melt-quenched amorphous Ga13.7Sn11.1Si8.1Zn4.1O63 by r²SCAN+rVV10 (remark: a learned potential made the glass) → mass density 5.003 g/cm3, Young's modulus (Y) 101 GPa, avg. CN of cations 4.80, average nearest-neighbor bond length 1.915 Å, formation energy -2.08 eV/atom